{"formula": "Cd4Se3Te", "sg": "Amm2", "case": "neutral Cd vacancy (next to 4 Se), 32-atom cell", "xc": "r2SCAN meta-GGA", "remark": "doubtful: the moment doesn't fit the electron count, so bands are partly filled on this k-mesh", "net spin moment of the cell [μB]": 0.635, "largest spin moment on one atom [μB]": 0.099}
{"formula": "HfS2", "sg": "R-3m", "case": "sheet, 1 layer", "xc": "HSE06+D3", "mean electron mass [electron masses]": 0.42}
{"formula": "tetragonal NbVAl₂", "sg": "P4/mmm", "xc": "AM05", "density of states within about 0.4 eV of the Fermi level [states/eV per atom]": 0.693}
{"formula": "orthorhombic Ag₂SiSTe₂", "sg": "Cmc2₁", "xc": "r²SCAN+D3(BJ)", "remark": "doubtful: it includes the strain energy of another functional's geometry", "energy of formation [eV per atom]": -0.17}
{"formula": "ZnN4H8Cl2", "sg": "C2/m", "xc": "DFT-LDA", "theoretical widest gap near the Fermi level [eV]": 4.210, "theoretical gap between filled and empty levels [eV]": 4.210}
{"formula": "wurtzite zinc(II) selenide", "sg": "P6₃mc", "case": "point defect C_Zn, 1/18 substitution", "xc": "MACE-MPA-0 (machine-learned potential)", "substitution energy [eV]": 5.98}
{"formula": "monoclinic ScHfAu₄", "sg": "C2/m", "xc": "PET-OMat-S (machine-learned potential)", "remark": "without LO-TO splitting", "top optical phonon [cm⁻¹]": 226}
{"formula": "rhombohedral Ta₂W₃(0001) surface", "sg": "R-3m", "case": "t_film = 13.9 Å", "xc": "r2SCAN meta-GGA", "density of states within about 0.2 eV of the Fermi level [states/eV per atom]": 0.767}